At the r²SCAN level, Ge at the Mo Σ3 (112) symmetric tilt GB with [1-10] tilt axis (bcc) (segregation site: most open Mo, boundary area per solute atom = 0.73 nm²) (remark: this method missed its lab check) shows an impurity segregation energy with respect to the substitutional position in bulk Mo (negative = attractive) of -0.10 eV.